| Formula | Symmetry | Case | Theory | ε_⊥ (normal to the (0001) plane) [%] |
|---|---|---|---|---|
| ordered Sn0.5Ge0.5Se | R-3m | +1% biaxial strain in the (0001) plane | DFT (PBEsol) | -0.961 |
| HfTaFe4 | P63mc | -1.5% biaxial strain in the (0001) plane | DFT (PBE) | 1.074 |
| ordered GaTe0.5Se0.5 | R3m | +2% biaxial strain in the (0001) plane | PBE+D3(BJ) | -1.490 |
| NbMoSe3Te | P3m1 | +1% biaxial strain in the (0001) plane | r²SCAN+D3(BJ) | -0.366 |